DFT results

intermediate in the gas-phase ligand-exchange reaction AlF₃ + AlH(CH₃)₂ → AlHF₂ + Al(CH₃)₂F, 2S+1 = 1, both reactant-side and product-side bonds present | ωB97X-D3(BJ) | d(Al–F) for the bond broken by the reaction 1.79 Å | Mayer bond order of the reaction's scissile Al–F bond 0.64 | d(Al–H) for the bond broken by the reaction 1.81 Å | Mayer bond order of the reaction's scissile Al–H bond 0.41 | Al-H internuclear distance for the bond formed in going from reactants to products 1.68 Å | MBO(Al–H) for the bond formed during the reaction 0.55